crystal  space group  functional  result
PtMo2Se2Te4  P-6m2, #187  r2SCAN+rVV10  a-axis lattice constant 3.557 Å; unit-cell edge length c 20.84 Å; density ρ 7.675 g/cm³; mean nearest-neighbour distance 2.666 Å
Cu2ZnGeTe4  I-4, #82  DFT-HSE06  computed lowest direct band-gap energy E_dir 0.729 eV
MnGaSi  Pnma, #62  DFT-PBEsol  volume 12.0 Å3/atom
Y2HfScZn12  P-6m2  rSCAN  DOS within ~0.4 eV of EF 0.417 states/eV per atom